Si (Fd-3m) with V on 1.56% of the Si sites (7.7×10²⁰ cm⁻³), periodic array of neutral dopants, at the undoped r2SCAN lattice, no spin-orbit coupling by TASK on r2SCAN geometries (remark: not checked against measurements; its carriers are neither clearly free nor bound; the valence band edge is ill-defined) => mean energy of the majority-spin V d level in the valence band above the valence band edge -0.57 eV, bottom of the majority-spin V d level in the valence band (above the valence band edge) -1.54 eV, majority-spin V d level top in the VB, measured from the VBM -0.20 eV, filling fraction of the majority-spin V d level lying in the VB 100 %, share on V of the majority-spin V d level in the valence band 61 %